Simulation summary

La2Mg2Sb3 (space group C2/m); r2SCAN+rVV10; hydrostatic bulk modulus: 51.2 GPa
LaScAs2 (space group R-3m); DFT (r2SCAN); states at the Fermi level: 0.087 per eV per atom